Computed values

Q: What does RPBE ΔSCF on r2SCAN+rVV10 geometries give for an S atom (bonded to Ti of the surface) of adsorbed atomic S on clean TiN(100) slab (coverage 0.86 per nm²) (remark: not checked against measurements; a bond of the surface opens)?
A: The S 2p3/2 BE shift from S with 2 bonded H neighbors in H₂S vapor (WF of the adsorbate-free surface added) is -7.59 eV.

Q: What does RPBE ΔSCF on r2SCAN+rVV10 geometries give for an S atom (bonded to 4 F, and to 2 Ru of the surface) of intact adsorbed SF4 on (0001) face of ruthenium with 25% of its hcp hollows filled by oxygen in a 2×2 superstructure (coverage 0.99 per nm²) (remark: not checked against measurements; at best metastable, as a reacted form is lower; a bond of the surface opens)?
A: The S 2p3/2 BE shift from S with 4 bonded F neighbors in SF₄ vapor (WF of the adsorbate-free surface added) is -5.41 eV.